Calculated properties

crystal & case & theory & remark & result \\
\hline
Ge(110)-H surface (one H on each top Ge atom) at an adsorbed HCl coverage of 2.9 per nm² & reaction HCl(g) → HCl(surface, split or whole), 1.36 nm² cell & HSE06//r2SCAN+rVV10 & r2SCAN+rVV10 missed its lab check on metals; a rebuilt layer, which a real surface needn't reach & avg. reaction energy, zero to current coverage -0.07 eV; average reaction energy from 2.2 per nm² to this coverage 0.16 eV \\
rearranged form of bare monoclinic ZrO2(001), after replacing 5.6 O per nm² by S & reaction O(surface) + H2S(g) → S(surface) + H2O(g), 1.07 nm² cell & r2SCAN+rVV10 & not checked against measurements; a rebuilt layer, which a real surface needn't reach & avg. reaction energy, zero to current coverage -0.09 eV; average reaction energy from 2.8 per nm² to this coverage 0.11 eV \\
initially bare Si(111), with adatoms and rest atoms (2×2), after adsorbing 2.6 I per nm² & reaction I(g) → I(surface), 1.53 nm² cell & r2SCAN+rVV10 & this method missed its lab check on metals; a rebuilt layer, which a real surface needn't reach & avg. reaction energy, zero to current coverage -3.13 eV \\